DFT results

Q: What does r2SCAN give for Cu$_2$Al$_3$ (R$\bar{3}$m, rhombohedral)?
A: The average Bader volume of Cu is 17.9 Å3 and the average Bader volume of Al is 11.2 Å3.

Q: What does r2SCAN give for Ca$_8$MgPt$_2$ (C2/m, monoclinic)?
A: The CIELAB lightness is 85, the a* is -3, the yellowness (b*) is 11 and the CIELAB chroma C* is 11.

Q: What does r²SCAN+U+rVV10 give for Rb$_3$TiCl$_6$ (C2/c, monoclinic)?
A: The E$_{form}$ is -2.2 eV per atom.

Q: What does r2SCAN give for LaAu2GaAl (P4/nmm)?
A: The elastic stiffness C11 is 162 GPa, the elastic stiffness C12 is 56.1 GPa, the elastic stiffness C13 is 88.2 GPa, the elastic stiffness C33 is 137 GPa, the elastic stiffness C44 is 47.9 GPa and the elastic stiffness C66 is 29.1 GPa.

Q: What does r2SCAN give for Li$_2$RuCdH$_6$ (Cm, monoclinic)?
A: The electron m* at 2° relative to the a–b plane normal is 0.51 m_e, the electron effective mass along b is 1.1 m_e and the conduction-band effective mass at 2° from the a axis is 1.9 m_e.

Q: What does r²SCAN+rVV10 give for BaYNiTe$_3$ (C2/m, monoclinic)?
A: The calculated VBM–CBM gap is 0.0 eV.

Task: estimate the r2SCAN result for Ba$_3$CaRe$_2$O$_9$ (P$\bar{3}$m1, trigonal).
Answer: E$_{form}$ -2.6 eV per atom

Q: What does r2SCAN give for B2 W$_{0.5}$Mo$_{0.5}$?
A: The real relative permittivity (n² − k²) at 633 nm is 2.1 and the ε″(633 nm) is 24.

Q: What does r²SCAN+rVV10 shifted to the HSE06 gap give for Bi$_3$CrSe$_6$ (P2$_1$/m, monoclinic)?
A: The calculated excess of the optical onset over the energy gap is 0.52 eV, the photon energy hν at the 10 per micron onset of direct absorption is 1.72 eV, the direct optical absorption coefficient α at λ = 589 nm is 24 per μm and the ideal solar cell efficiency for a 0.5 μm thick absorber with direct absorption only is 16.6 %.

Task: estimate the r²SCAN+rVV10 result for K$_3$HSe (Pm$\bar{3}$m, cubic).
Answer: K–H nearest-neighbor distance 2.55 angstrom and K–Se nearest-neighbor distance 3.60 angstrom

Q: What does r2SCAN give for Y$_2$Cu$_3$AgGa$_4$ (P$\bar{4}$m2, tetragonal)?
A: The electron occupation of the 4d subshell per yttrium atom is 2.1, the occupied Y 4d band center relative to the Fermi level is -2.26 eV, the electron occupation of the 3d subshell per copper atom is 9.7, the occupied Cu 3d band center relative to the Fermi level is -3.41 eV, the electron occupation of the 4d subshell per silver atom is 9.7 and the occupied Ag 4d band center relative to the Fermi level is -5.49 eV.

Q: What does r2SCAN give for CaCu$_5$In$_7$ (Imm2, orthorhombic)?
A: The volume-normalised absorption cross-section of a small spherical particle in water over 400–700 nm is 10 μm²/μm³ and the volume-normalised absorption cross-section of a small spherical particle in water over 700–1350 nm is 2.7 μm²/μm³.

Q: What does r2SCAN give for MoFe2Rh5 (I4/mmm)?
A: The volume per atom is 14 Å3/atom.

Task: estimate the r2SCAN result for Ca$_3$Pd$_9$B$_2$Bi (P$\bar{3}$m1, trigonal).
Answer: average partial charge on calcium by Bader partitioning 1.42 e, average partial charge on palladium by Bader partitioning -0.48 e, average partial charge on boron by Bader partitioning 0.17 e and average partial charge on bismuth by Bader partitioning -0.28 e

Task: estimate the r2SCAN result for Sr$_3$Co$_2$Sn$_7$ (Cmmm, orthorhombic).
Answer: electron occupation of the 3d subshell per cobalt atom 8.0, occupied Co 3d band center relative to the Fermi level -1.71 eV, electron occupation of the 5s subshell per tin atom 1.6, occupied Sn 5s band center relative to the Fermi level -7.28 eV, electron occupation of the 5p subshell per tin atom 3.0 and occupied Sn 5p band center relative to the Fermi level -2.53 eV

Task: estimate the r²SCAN+U result for RbCrP$_2$O$_7$ (P2$_1$/c, monoclinic).
Answer: P–O nearest-neighbor distance 1.49 angstrom, Cr–O nearest-neighbor distance 1.94 angstrom and Rb–O nearest-neighbor distance 2.83 angstrom

Q: What does r2SCAN give for PdK2RbF5 (P4/mbm)?
A: The E(VB) − E(VB−1) is 0.00 eV.

Q: What does r2SCAN give for ZrNi2P2 (I4/mmm)?
A: The bulk modulus B is 189 GPa.

Q: What does r2SCAN give for Ag$_8$InAl$_2$ (P$\bar{1}$, triclinic)?
A: The Al quadrupolar coupling constant C$_Q$ (absolute value) is 3.55 MHz and the frequency of the uppermost Al NQR line is 1.05 MHz.

Task: estimate the r2SCAN result for V$_2$Pd$_8$Au (C2/m, monoclinic) (remark: metallic, and in good metals electrons carry most of the heat).
Answer: Pugh ratio (K/G) 2.78, P-wave velocity V$_P$ 4.73 km/s, transverse sound velocity 2.33 km/s, average sound speed v$_{avg}$ 2.62 km/s, Debye temperature T$_D$ 317 K and minimum phonon thermal conductivity 0.86 W/(m K)

Q: What does r²SCAN+rVV10 give for C$_{18}$H$_{22}$Cl$_4$N$_{10}$O$_3$Re$_2$ (C2/m, monoclinic)?
A: The calculated E$_g$^dir is 1.51 eV and the calculated band gap including spin-orbit coupling is 1.39 eV.

Task: estimate the r2SCAN result for TiTa2Pt (Ama2).
Answer: elastic stiffness C11 450 GPa, elastic stiffness C12 114 GPa, elastic stiffness C13 112 GPa, elastic stiffness C22 365 GPa, elastic stiffness C23 179 GPa and elastic stiffness C33 364 GPa

Task: estimate the r2SCAN result for La2Pd3Ga4Si (P-4m2).
Answer: average Bader volume of La 22.0 Å3, average Bader volume of Pd 21.9 Å3, average Bader volume of Ga 16.3 Å3 and average Bader volume of Si 20.3 Å3

Q: What does r2SCAN give for Y$_2$Pd$_2$Ag$_3$ (C2/m, monoclinic)?
A: The DOS at E$_F$ is 0.43 per eV per atom.

Task: estimate the HSE06 result for RaSrBiFeO6 (F-43m).
Answer: calculated E$_g$^dir 1.15 eV and calculated band gap including spin-orbit coupling 1.18 eV

Q: What does r2SCAN give for Cs$_2$KEuF$_6$ (P$\bar{1}$, triclinic)?
A: The E$_{form}$ is -3.4 eV per atom.

Q: What does r2SCAN give for lead antimonate (Ima2, orthorhombic)?
A: The calculated direct-gap volume deformation potential a$_V$ is -2.35 eV and the incompressibility K is 126 GPa.

Task: estimate the r²SCAN+rVV10 result for C$_3$H$_3$N$_3$S$_3$ (P$\bar{1}$, triclinic).
Answer: average Bader volume of C 7.6 Å3, average Bader volume of H 2.9 Å3, average Bader volume of N 12.9 Å3 and average Bader volume of S 29.6 Å3

Q: What does r2SCAN give for TiPd2In2 (Pmmn)?
A: The calculated VBM–CBM gap is 0.0 eV.

Q: What does r²SCAN+rVV10 give for Ba$_2$SeI (R$\bar{3}$m, rhombohedral)?
A: The calculated band gap including spin-orbit coupling is 0.00 eV.

Q: What does r2SCAN give for ZrSn(PO$_4$)$_2$ (C2/m, monoclinic)?
A: The Pugh ratio (K/G) is 1.71, the P-wave velocity V$_P$ is 5.38 km/s, the transverse sound velocity is 3.08 km/s, the average sound speed v$_{avg}$ is 3.43 km/s, the Debye temperature T$_D$ is 423 K and the minimum phonon thermal conductivity is 1.1 W/(m K).

Q: What does r2SCAN give for BaZn4 (I4/mmm)?
A: The E$_{form}$ is -0.2 eV per atom.